DFT results

| crystal | space group | system | theory | remark | net magnetic moment μ [μB per atom] |
|---|---|---|---|---|---|
| Ga4Ru5Mn | P4/mmm, no. 123 | in the unit cell of MnCo5Ga4 | BEEF-vdW | - | 0.21 |
| Ni5Co3 | P4/mmm, no. 123 | in the unit cell of Co3Cu5 | DFT-LDA | - | 1.02 |
| Ag2Mn2AsS6 | C2/c, no. 15 | - | WC | doubtful: the cells may differ in a second way, such as a distortion that only some of them made, so their differences needn't come from the stated change | 0.42 |
| CmS2 | P2_1/m, no. 11 | uniaxial strain ε = +0.8% along [001] | HSE | - | 0.00 |
| RhCoCuF6 | P312, no. 149 | two-up, one-down spin sequence | HSE | - | 0.11 |
| ferric arsenate (FeAsO4) | C2, no. 5 | - | r²SCAN | - | 0.00 |
| Mn2CoNi | Cmmm | - | DFT-LDA | - | 0.30 |
| Zn2SbNi3O8 | R-3m | - | optPBE-vdW | not the ground state | 0.36 |
| Mn4Fe7RhSi4 | P-43m | - | DFT-LDA | - | 0.81 |
| ordered EuS0.5Te0.5 | P4/mmm, no. 123 | uniaxial strain ε = +1% along [100] | r²SCAN | - | 3.50 |
| UAs | Fm-3m | - | HSE | - | 1.44 |
| Pt14CrNb | P-1, no. 2 | - | HSE12s | - | 0.12 |
| Ni5Ru | Amm2, no. 38 | - | GGA-PBEsol | - | 0.52 |
| Ti3VSe3Te5 | P3m1 | - | HSE | - | 0.09 |
| Au3Co3Fe | Cm, no. 8 | uniaxial strain ε = -1.5% along [100] | GGA-PBEsol | - | 1.11 |
| PdIrMnTi | P4_2/mmc, no. 131 | - | r²SCAN | - | 0.95 |